Simulation summary

Formula & Symmetry & Theory & Remark & Energy of mixing from RuCo2 and RuIr2 in the Immm structure [meV/atom] \\
\hline
Ru$_4$CoIr$_7$ & C2 & TM & doubtful: it includes the strain energy of another functional's geometry & 3.528 \\